Q: What does r2SCAN+rVV10 give for the reaction SiH2CH3* + H* → SiH2* + CH4(g) (elimination from an adsorbed fragment; the group's CH3 leaves with the other site's H) at two neighbouring rebonded atoms at a step's foot (Si-SiH2CH3 and Si-H) on otherwise H-covered Si(001)-2×1 with rebonded SB steps (4.73 nm² cell) (remark: other bonds change too; the path's product lies well above the lowest)?
A: The zero-point correction to the reaction energy (to the separated products) is -0.01 eV.

Task: estimate the r2SCAN+rVV10 result for the etch step (*Ge)3GeI + I2(g) → (*Ge)2GeI2 + *GeI (I2 breaking the Ge-Ge back bond) on H-terminated Ge(111) with one H per top-layer Ge atom (in-plane supercell area: 1.25 nm2) (remark: a ligand bridges two atoms, which the equation doesn't show; other bonds change too).
Answer: zero-point correction to the reaction energy (from the separated reactants to the product) 0.00 eV